Computed values

With r2SCAN with HSE06 band edges, we obtain for a Ca_W center in WO₃ [P2₁/c] (remark: a further charge may be stable) a maximum stable charge state of -2 e and a lowest stable charge state q of -4 e.
With PBEsol on r2SCAN geometries, we obtain for an Os_W center in WC [P6̄m2] (chemical-potential range limited by precipitation of the pure elements or by vacancies forming spontaneously, without other compounds as competing phases) (remark: not checked against measurements) an Os impurity formation energy in the W-rich limit, referenced to bulk Os of 1.05 eV and an Os impurity formation energy in the C-rich limit, referenced to bulk Os of 0.56 eV.